* K2NiF4-type K2CoF4 (I4/mmm): r2SCAN+U lead of parallel spins with both orders on one structure -36.3 meV per magnetic atom, change of the lead of parallel spins for each 1% more volume 1.07 meV per magnetic atom, size of the moments with parallel spins over that in the opposed order 1.01, excess volume of parallel spins over the opposed order 0.30 %
* ThCr2Si2-type LaCo$_2$P$_2$ (I4/mmm): r2SCAN lead of parallel spins with both orders on one structure 0.2 meV per magnetic atom, change of the lead of parallel spins for each 1% more volume -0.12 meV per magnetic atom, size of the moments with parallel spins over that in the opposed order 0.97, excess volume of parallel spins over the opposed order -0.04 %